Computed values

Nb2CN [Pnnm, #58]; AM05 (remark: doubtful: it includes the strain energy of another functional's geometry); enthalpy of mixing ΔH_mix from the P63/mmc end members NbN and NbC -17.32 meV atom⁻¹